Q: What does r2SCAN+D3(BJ) give for AsBaSb in P3m1 (remark: doubtful)?
A: The average Fermi velocity is 6.611 10⁵ m/s.